Computed values

HSE06 gives oxygen vacancy near the a-Al2O3/a-InGa3Zn2O8 interface (distance to interface 2 = 5.0 Å, in a-InGa3Zn2O8, nearest neighbors 2 × Ga, 2 × Zn) (remark: one site in one model; a metastable level; the glass itself may hold the carrier; this method missed its lab check; includes rebonding) a vertical level above valence band of amorphous InGa3Zn2O8 (charge +1 to 0) of 3.52 eV, a relaxation energy after the vertical transition (charge +1 to 0) of 1.08 eV, a vertical level above valence band of amorphous InGa3Zn2O8 (charge 0 to +1) of 0.63 eV, a relaxation energy after the vertical transition (charge 0 to +1) of 1.82 eV and a mass-weighted displacement ΔQ between the charge states (+1/0) of 11.8 amu^½ Å.